Relaxed structures from a DFT study of Mn on Ga's site next to P on N's site in GaN (P63mc)

They can include metastable forms, forms that only their symmetry keeps from distorting, and reference structures, such as a clean host or a free molecule. Many lattices were held, and may come from another functional. Learned potentials proposed many of the starting structures, and made any amorphous part.

A supercell with the defect (35 Ga, 1 Mn, 35 N and 1 P atoms, charge +1, net moment 3 μB), relaxed in r2SCAN:
72
Lattice="-7.9599 2.7574 5.1846 7.9599 -2.7574 5.1846 4.7759 8.2721 5.1846" pbc="T T T"
N -0.041 1.916 1.956
Ga -1.588 0.923 2.593
Ga 1.587 1.151 2.64
N -1.597 0.917 4.54
N 4.774 0.918 4.541
N -0.007 3.696 4.545
N 3.194 3.697 4.545
N 6.382 -1.833 4.551
N 1.59 0.961 4.564
N -3.201 3.664 4.551
Ga 4.794 -0.909 5.19
Ga -3.18 1.832 5.192
Ga 6.357 1.846 5.187
Ga -0.021 1.862 5.181
Ga 3.205 1.856 5.183
Ga -1.604 4.596 5.189
Ga 1.594 4.593 5.192
Ga 4.789 4.596 5.193
Ga 3.19 7.368 5.192
P 6.376 7.363 6.94
N 4.786 -0.916 7.135
N -3.108 1.829 7.136
N 3.193 1.826 7.127
N 0.008 1.857 7.123
N 6.343 1.86 7.135
N 4.734 4.546 7.136
N 8 4.524 7.141
N -1.602 4.598 7.137
N 1.583 4.586 7.139
N -4.737 4.657 7.139
N -0.023 7.331 7.122
N 3.109 7.356 7.135
Ga 1.593 0.957 7.705
Ga 0.033 9.161 7.704
Ga -1.538 0.918 7.785
Ga 4.777 0.918 7.782
Ga 7.935 0.98 7.781
Ga 3.154 3.643 7.778
Ga 9.588 3.636 7.782
Ga -3.182 3.672 7.778
Ga -0.012 3.688 7.778
Ga 6.358 3.686 7.779
Ga 4.585 6.333 7.827
Ga 8.152 6.317 7.825
Ga -1.603 6.428 7.781
Ga 1.547 6.418 7.78
Ga -4.751 6.473 7.782
N 1.551 0.98 9.68
N -0.012 3.702 9.727
N 3.182 3.667 9.725
N 6.366 3.674 9.725
N 9.578 3.671 9.729
N -1.596 6.438 9.732
N 1.601 6.416 9.727
N 4.755 6.424 9.75
N 0.013 9.119 9.681
N -3.153 9.204 9.689
N 7.991 6.414 9.751
Mn -1.543 10.148 9.942
Ga 6.376 7.36 10.319
Ga 3.189 1.846 10.383
Ga -0.024 1.882 10.382
Ga 1.594 4.585 10.37
Ga 4.777 4.577 10.369
Ga 7.966 4.564 10.365
Ga 0.009 7.305 10.38
Ga 3.166 7.359 10.373
N 1.603 4.579 12.319
N 4.79 4.608 12.313
N 3.191 7.356 12.322
N 6.385 7.361 12.309
Ga 4.779 6.433 12.892

A supercell with the defect (35 Ga, 1 Mn, 35 N and 1 P atoms, charge +1, net moment 3 μB), relaxed in HSE06:
72
Lattice="-7.9599 2.7574 5.1846 7.9599 -2.7574 5.1846 4.7759 8.2721 5.1846" pbc="T T T"
N -0.041 1.917 1.957
Ga -1.588 0.923 2.593
Ga 1.586 1.16 2.639
N -1.597 0.917 4.541
N 4.773 0.919 4.542
N -0.007 3.696 4.545
N 3.196 3.698 4.546
N 6.38 -1.832 4.55
N 1.591 0.962 4.563
N -3.202 3.664 4.553
Ga 4.793 -0.908 5.189
Ga -3.179 1.832 5.193
Ga 6.357 1.845 5.186
Ga -0.021 1.862 5.179
Ga 3.205 1.858 5.183
Ga -1.603 4.596 5.189
Ga 1.594 4.593 5.191
Ga 4.79 4.595 5.196
Ga 3.187 7.371 5.192
P 6.376 7.364 6.948
N 4.786 -0.916 7.135
N -3.108 1.829 7.137
N 3.193 1.827 7.127
N 0.008 1.856 7.122
N 6.343 1.859 7.136
N 4.734 4.546 7.139
N 8.001 4.523 7.143
N -1.601 4.597 7.138
N 1.583 4.585 7.14
N -4.737 4.659 7.14
N -0.022 7.329 7.122
N 3.108 7.355 7.137
Ga 1.593 0.961 7.702
Ga 0.036 9.157 7.701
Ga -1.538 0.919 7.783
Ga 4.777 0.918 7.781
Ga 7.934 0.98 7.781
Ga 3.155 3.642 7.778
Ga 9.588 3.635 7.781
Ga -3.182 3.673 7.778
Ga -0.012 3.688 7.778
Ga 6.359 3.685 7.78
Ga 4.579 6.331 7.826
Ga 8.159 6.312 7.825
Ga -1.602 6.428 7.78
Ga 1.547 6.417 7.779
Ga -4.75 6.474 7.782
N 1.547 0.985 9.68
N -0.013 3.701 9.728
N 3.182 3.668 9.727
N 6.365 3.674 9.726
N 9.578 3.67 9.729
N -1.596 6.436 9.733
N 1.6 6.415 9.728
N 4.755 6.425 9.75
N 0.016 9.113 9.682
N -3.154 9.205 9.691
N 7.99 6.414 9.75
Mn -1.537 10.149 9.923
Ga 6.375 7.36 10.316
Ga 3.189 1.848 10.383
Ga -0.025 1.882 10.381
Ga 1.593 4.584 10.369
Ga 4.776 4.578 10.369
Ga 7.965 4.564 10.364
Ga 0.009 7.301 10.38
Ga 3.165 7.358 10.372
N 1.604 4.579 12.32
N 4.79 4.609 12.314
N 3.192 7.356 12.323
N 6.386 7.362 12.313
Ga 4.778 6.433 12.887

A supercell with the defect (35 Ga, 1 Mn, 35 N and 1 P atoms, charge +1, net moment 3 μB), relaxed in PBEsol:
72
Lattice="-7.9599 2.7574 5.1846 7.9599 -2.7574 5.1846 4.7759 8.2721 5.1846" pbc="T T T"
N -0.041 1.915 1.957
Ga -1.588 0.922 2.594
Ga 1.587 1.152 2.642
N -1.6 0.918 4.541
N 4.774 0.918 4.542
N -0.007 3.695 4.545
N 3.195 3.696 4.545
N 6.383 -1.833 4.551
N 1.589 0.963 4.563
N -3.2 3.665 4.551
Ga 4.794 -0.91 5.191
Ga -3.186 1.833 5.192
Ga 6.357 1.845 5.187
Ga -0.023 1.862 5.182
Ga 3.205 1.857 5.184
Ga -1.603 4.596 5.19
Ga 1.594 4.593 5.192
Ga 4.79 4.597 5.193
Ga 3.195 7.367 5.19
P 6.376 7.367 6.915
N 4.784 -0.917 7.137
N -3.11 1.83 7.136
N 3.192 1.825 7.128
N 0.01 1.855 7.125
N 6.343 1.86 7.136
N 4.735 4.547 7.136
N 7.999 4.524 7.14
N -1.602 4.597 7.138
N 1.583 4.586 7.139
N -4.737 4.656 7.14
N -0.022 7.333 7.124
N 3.112 7.356 7.134
Ga 1.594 0.952 7.705
Ga 0.028 9.164 7.706
Ga -1.539 0.918 7.785
Ga 4.777 0.918 7.782
Ga 7.935 0.98 7.782
Ga 3.154 3.643 7.779
Ga 9.588 3.637 7.782
Ga -3.183 3.672 7.779
Ga -0.011 3.688 7.78
Ga 6.359 3.687 7.78
Ga 4.586 6.334 7.827
Ga 8.151 6.317 7.825
Ga -1.602 6.428 7.781
Ga 1.549 6.419 7.78
Ga -4.751 6.474 7.783
N 1.552 0.972 9.683
N -0.012 3.701 9.727
N 3.183 3.665 9.726
N 6.367 3.675 9.726
N 9.579 3.671 9.729
N -1.595 6.436 9.732
N 1.601 6.417 9.727
N 4.754 6.424 9.747
N 7.992 6.414 9.748
N 0.001 9.124 9.684
N -3.143 9.205 9.693
Mn -1.545 10.152 9.94
Ga 6.375 7.359 10.312
Ga 3.189 1.844 10.384
Ga -0.023 1.88 10.383
Ga 1.594 4.585 10.37
Ga 4.777 4.577 10.37
Ga 7.967 4.565 10.366
Ga 0.007 7.306 10.379
Ga 3.166 7.359 10.375
N 1.603 4.579 12.319
N 4.79 4.608 12.314
N 3.193 7.356 12.324
N 6.384 7.361 12.299
Ga 4.783 6.434 12.895

A supercell with the defect (35 Ga, 1 Mn, 35 N and 1 P atoms, charge +1, net moment 3 μB), relaxed in RPBE:
72
Lattice="-7.9599 2.7574 5.1846 7.9599 -2.7574 5.1846 4.7759 8.2721 5.1846" pbc="T T T"
N -0.042 1.915 1.958
Ga -1.587 0.921 2.594
Ga 1.586 1.147 2.641
N -1.6 0.918 4.541
N 4.773 0.917 4.541
N -0.007 3.696 4.545
N 3.195 3.698 4.546
N 6.382 -1.833 4.551
N 1.589 0.961 4.564
N -3.201 3.663 4.552
Ga 4.794 -0.91 5.19
Ga -3.187 1.831 5.193
Ga 6.356 1.845 5.187
Ga -0.024 1.862 5.181
Ga 3.205 1.857 5.183
Ga -1.605 4.595 5.19
Ga 1.594 4.593 5.193
Ga 4.791 4.6 5.194
Ga 3.196 7.368 5.191
P 6.376 7.366 6.916
N 4.786 -0.917 7.136
N -3.11 1.83 7.136
N 3.194 1.826 7.127
N 0.009 1.857 7.123
N 6.341 1.861 7.136
N 4.735 4.548 7.137
N 7.999 4.524 7.142
N -1.603 4.597 7.138
N 1.583 4.586 7.14
N -4.737 4.656 7.14
N -0.023 7.331 7.123
N 3.111 7.357 7.134
Ga 1.594 0.955 7.703
Ga 0.031 9.162 7.704
Ga -1.538 0.918 7.786
Ga 4.778 0.917 7.783
Ga 7.934 0.982 7.782
Ga 3.154 3.643 7.779
Ga 9.589 3.636 7.783
Ga -3.184 3.67 7.778
Ga -0.013 3.688 7.78
Ga 6.358 3.688 7.78
Ga 4.59 6.337 7.826
Ga 8.147 6.319 7.824
Ga -1.603 6.427 7.782
Ga 1.548 6.418 7.78
Ga -4.751 6.474 7.784
N 1.55 0.98 9.682
N -0.013 3.702 9.727
N 3.183 3.665 9.726
N 6.366 3.674 9.726
N 9.581 3.671 9.73
N -1.596 6.437 9.732
N 1.602 6.416 9.727
N 4.756 6.426 9.749
N 7.99 6.414 9.749
N 0.008 9.118 9.684
N -3.147 9.206 9.693
Mn -1.541 10.152 9.935
Ga 6.376 7.36 10.312
Ga 3.188 1.843 10.385
Ga -0.024 1.881 10.385
Ga 1.594 4.584 10.37
Ga 4.777 4.577 10.369
Ga 7.967 4.563 10.365
Ga 0.008 7.303 10.381
Ga 3.166 7.359 10.374
N 1.603 4.578 12.319
N 4.79 4.608 12.314
N 3.192 7.357 12.324
N 6.386 7.361 12.302
Ga 4.782 6.435 12.893
